amorphous InGaZnO4, O atom (bonded to 2 In, 1 Ga and 1 Zn; 3.23 Å from the defect) at an O vacancy holding two H (charge +2; as one H on metal and a hydroxyl; the missing O was bonded to 1 In and 2 Ga; nearest metals Ga at 1.9 Å, Ga at 2.1 Å, In at 2.3 Å, Zn at 2.9 Å and Zn at 3.1 Å) by HSE06 on r2SCAN geometries (remark: such values missed their lab check; a learned potential made the glass; includes a lasting rearrangement of the glass) → quadrupole coupling C_Q of ¹⁷O 5.28 MHz